compound & space group & theory & remark & energy of formation [eV per atom] & experiment \\
\hline
Al$_3$B$_3$N$_4$P$_2$ & Amm2, No. 38 & PET-OMAD-S (machine-learned potential) & doubtful: it includes the strain energy of another functional's geometry & -0.3 & - \\
cubic HfO$_2$ & Fm$\bar{3}$m, No. 225 & DFT (PBEsol) & - & -3.6 & HfO2 (monoclinic, P21/c): formation enthalpy -1113 kJ/mol (298 K) \\
Pb$_3$ZrTi$_2$O$_9$ (lead zirconium titanium oxide) & P4mm, No. 99 & DFT (PBEsol) & - & -2.4 & - \\
TiMoN2 & P4/mmm & DFT (PBE) & doubtful: it includes the strain energy of another functional's geometry & -0.9 & - \\
Pt$_2$CoNiSi$_4$ (platinum cobalt nickel silicide) & Pm, No. 6 & MACE-MPA-0 (machine-learned potential) & - & -0.6 & - \\
FeCoNi$_2$ intermetallic & Pmmm, No. 47 & DFT (PBEsol) & - & 0.0 & - \\
ordered NbWSe$_{2.5}$Te$_{1.5}$ & Pm, No. 6 & PBE+D3(BJ) & - & -0.5 & - \\
YSc$_3$AlN$_5$ (yttrium scandium aluminum nitride) & Cm, No. 8 & PET-OMAD-S (machine-learned potential) & - & -1.8 & - \\
ordered InSb$_{0.25}$As$_{0.75}$ & P$\bar{4}$3m, No. 215 & SCAN & - & -0.3 & - \\
Ba$_2$Hf$_7$Se$_{16}$ (barium hafnium selenide) & R$\bar{3}$, No. 148 & DFT-LDA & doubtful: it includes the strain energy of another functional's geometry & -1.4 & - \\
Li2TaNbO6 & R-3 & DFT (PBE) & - & -2.7 & - \\
Ta$_7$TiC$_8$ (tantalum titanium carbide) & Pmmm, No. 47 & DFT (PBE) & - & -0.7 & - \\
Ti$_4$CrFe$_2$Ni intermetallic & R3m, No. 160 & SevenNet-0 (machine-learned potential) & - & -0.4 & - \\
Ti3Co3GeSi2 & P-62m & DFT (PBE) & - & -0.7 & - \\
Hf$_2$Ta$_2$TiSe$_{10}$ (hafnium tantalum titanium selenide) & P3m1, No. 156 & PBE+D3(BJ) & - & -1.1 & - \\
Cs$_4$ZnPAs & R3m, No. 160 & DFT (PBEsol) & - & -0.4 & - \\
ordered PbZr$_{0.5}$Ti$_{0.5}$O$_3$ & P4/mmm, No. 123 & MACE-MPA-0 (machine-learned potential) & - & -2.5 & - \\
VMoCl6 & P-31m & rVV10 & - & -1.2 & - \\
spinel CuFeCr$_4$S$_8$ & - & DFT (PBE) & not the ground state & -0.6 & - \\
CoAgCu2 & P6/mmm & MACE-MPA-0 (machine-learned potential) & - & 0.5 & - \\
Nb$_6$AlSb (niobium aluminum antimonide) & Pm$\bar{3}$, No. 200 & DFT (PBE) & doubtful: it includes the strain energy of another functional's geometry & -0.2 & - \\
RuCu intermetallic & C2/m, No. 12 & DFT (PBE) & - & 0.2 & - \\
AgCuSnBi intermetallic & Pmm2, No. 25 & DFT (PBEsol) & doubtful: it includes the strain energy of another functional's geometry & 0.1 & - \\
Sr$_2$Hg$_4$CdIn intermetallic & R$\bar{3}$m, No. 166 & DFT (PBEsol) & - & -0.5 & - \\
Mn$_2$SO$_6$ & P4$_2$/mnm, No. 136 & PBE+U & - & -1.6 & - \\
LaYAl$_2$O$_6$ (lanthanum yttrium aluminum oxide) & R32, No. 155 & revPBE & doubtful: it includes the strain energy of another functional's geometry & -3.1 & - \\
InGa2BN4 & Pm & optB88-vdW & doubtful: it includes the strain energy of another functional's geometry & -0.5 & - \\
Bi3SbS6 & R3m & PET-MAD-S 1.6+D3(BJ) (machine-learned potential) & - & -0.5 & - \\
RhCo intermetallic & P$\bar{6}$m2, No. 187 & DFT (PBEsol) & - & 0.1 & - \\
Mo3NbS4Se4 & P3m1 & PBE+D3(BJ) & - & -0.9 & - \\
CoNiGeSi & P2$_1$/m, No. 11 & DFT (PBE) & - & -0.4 & - \\
Ti5S2Se8 & P-3m1 & PBE+D3(BJ) & - & -1.2 & - \\